## O2 adsorbed on α-cristobalite SiO2(101) with 4.9 OCH3 per nm², coverage 0.61 per nm², reacted: O2H (with H from the surface, on C)
HSE06-D3//r2SCAN+rVV10 results
remark: not checked against measurements; other products may be lower
reactive adsorption energy from the gas (negative if exothermic): -1.20 eV

## a-InGaZnO (In:Ga:Zn = 1:4:1), Ga atom (neighbours O at 1.88, 1.90 and 1.98 Å; H at 2.16 Å; nearest metal Ga at 2.64 Å; 1.57 Å from the defect) at an O vacancy with one H 2.2 Å away (charge 0; as H on metal; the missing O was bonded to 3 Ga; the metals nearest to the vacant site are Ga at 1.6 Å, Ga at 1.7 Å, Ga at 2.4 Å, Ga at 3.7 Å and Ga at 3.7 Å)
LAK on r2SCAN geometries results
remark: not checked against measurements; a learned potential made the glass; the isotropic part lacks core polarization; this form is never the stable one in HSE06
isotropic ⁶⁹Ga hyperfine coupling: 1700 MHz
principal ⁶⁹Ga hyperfine value (smallest in size): 1646 MHz
principal ⁶⁹Ga hyperfine value (middle in size): 1655 MHz
principal ⁶⁹Ga hyperfine value (largest in size): 1800 MHz

## the aqueous equilibrium [Zr(OH)4(H2O)2] + C5H2F6O2 ⇌ [Zr(C5HF6O2)(OH)3(H2O)] + 2 H2O, ligand, in any protonation state: hexafluoroacetylacetonate
ωB97M-V/SMD//B3LYP-D4 with 12 explicit outer waters results
remark: not checked against measurements, and ωB97M-V/SMD's mean absolute error on binding constants is 2.5 log units
log10 of the equilibrium constant at 25 °C: 9.9
standard Gibbs energy of reaction at 25 °C: -56.4 kJ/mol

## a-Si3N4 with 4.3 NH2/nm² and 4.3 NH/nm², etch step (*N)3Si(OH) + H2O(g) → (*N)2Si(OH)2 + *NH (H2O breaking the Si-N back bond), attack on the 1.77 Å bond of the Si with pre-reaction bonds to O (1.65 Å) and N (1.74, 1.75, 1.77 Å), in a cell of 1.16 nm²
HSE06-D3(BJ)//r2SCAN+rVV10 results
remark: not checked against measurements; one patch of a glass that a learned potential made; one site of one small amorphous model; the surface is metastable, as it has a lower form
adsorption energy before reaction (negative if bound): -0.61 eV
reaction energy (from the separated reactants to the product, at the best site found): -0.68 eV

## ferroelectric Pca2_1 ZrO2(111) film sandwiched between Ru(0001) electrodes under short-circuit conditions, 6 cation planes thick, hcp Ru strained to fit the film, abrupt single-domain model, polarization counted from cubic fluorite, with 1/2 H added for each outermost cation at its top interface, at the bottom electrode
r2SCAN+rVV10 results
remark: this method missed its lab check; includes any change in the interface's bonding
change in the electron barrier on polarization switching (pointing away from the electrode minus toward it): -0.23 eV
effective screening length: -0.029 Å

## bond-breaking step CH3OH* → CH3O* + H* on chlorine-precovered molybdenum (110), 8.9 Cl nm⁻², surface cell area 1.12 nm²
harmonic transition-state theory on optB88-vdW//rev-vdW-DF2 results
remark: the same calculation in rev-vdW-DF2 missed its lab check on clean surfaces' barriers
log10 of the forward rate constant in s⁻¹ (200 °C): 3.0
log10 of the forward rate constant in s⁻¹ (300 °C): 4.2
log10 of the forward rate constant in s⁻¹ (400 °C): 5.1
log10 of the reaction probability per collision from the gas (300 °C, if the layer doesn't block it): -8.3

## bare (110)-oriented NiAl surface, ordered monolayer of the sulfonic acid C18H38O3S (R-SO3H → RSO3* + ½ H2, R = octadecyl), 4.33 molecules/nm², 1 per cell
optB88-vdW on rev-vdW-DF2 geometries results
remark: this kind of calculation missed its lab check; such changes were mostly too negative; noisy by about 0.05 eV
change in work function on coating: -1.40 eV

## 4H-SiC [P63mc], Al on Si's site next to C on Si's site, 4H polytype, charge -1, on the Si site with 4 C at 1.88 to 1.89 Å, atom: C with 3 Si at 1.84 to 1.85 Å and 1 Al at 1.97 Å, 2.0 Å from the defect
r2SCAN results
Bader charge of C (ground state): -2.79 e
change in the Bader charge of C (from the perfect crystal): -0.06 e

## bare (101) surface of anatase TiO2, ordered monolayer of the sulfonic acid C10H5F17O3S (R-SO3H → RSO3* + H*, R = 1H,1H,2H,2H-perfluorodecyl, H* on a surface anion), 2.58 molecules/nm², 1 per cell
r2SCAN+rVV10 on rev-vdW-DF2 geometries results
remark: not checked against measurements
reaction energy per molecule (from the uncoated surface and the gas, negative if favourable): -2.85 eV

## clean Si0.5Ge0.5(100)-p(2×2) with buckled dimers, surface Si atom (bonded to Si and Ge, and to O of the adsorbate; 0.6 Å below the adsorbate-free surface's top heavy atom) beside reacted O3 (split into 3 × O (on Si)), surface concentration Γ = 0.82 nm⁻²
PBEsol ΔSCF on r2SCAN+rVV10 geometries results
remark: one random arrangement of the alloy; other products may be lower; less sure, as electrons probably drifted into a level that the hole pulls down
core-level Si 2p3/2 binding energy (from the vacuum level of the adsorbate-free surface, calibrated to one measured line): 105.30 eV
core-level Si 2p3/2 binding-energy shift (relative to the substrate's own line): 1.01 eV

## rearranged form of amorphous HfO2 with F, then modified (O replaced by 2 F: 3.3 per nm²), recoil ejection of HfF5 from the surface, 15.99 eV recoil along the outward surface normal applied to HfF5 as a unit, bridging ligands included, 1 Hf-O, 1 Hf-F and 4 F-Hf surface bonds, Hf 2.21 Å beneath the topmost atom, 1.19 nm² supercell, T = 0 K, single MD trajectory
r2SCAN molecular dynamics results
remark: may be off, as the trajectory didn't conserve energy well; a learned potential made the glass
magnetic moment within the HfF5's atomic spheres (at 141.78 fs): 0.00 μB
magnetic moment within the HfF5's atomic spheres (at 167.52 fs): 0.00 μB
magnetic moment within the HfF5's atomic spheres (at 194.36 fs): 0.00 μB
magnetic moment within the HfF5's atomic spheres (at 221.36 fs): 0.00 μB
magnetic moment within the HfF5's atomic spheres (at 248.36 fs): 0.00 μB
magnetic moment within the HfF5's atomic spheres (at 274.94 fs): 0.00 μB

## Ga-Zn-O in the amorphous phase (Ga:Zn at. ratio 5:1), O atom (bonded to 2 Ga and 1 Zn; 3.51 Å from the defect) at an O vacancy (charge +2; the missing O was bonded to 2 Ga and 1 Zn; nearest metals Ga at 1.8 Å, Zn at 2.4 Å, Ga at 2.5 Å, Ga at 3.2 Å and Ga at 3.5 Å)
r2SCAN results
remark: such values missed their lab check; a learned potential made the glass
quadrupole coupling C_Q of ¹⁷O: -5.76 MHz
field-gradient asymmetry η: 0.10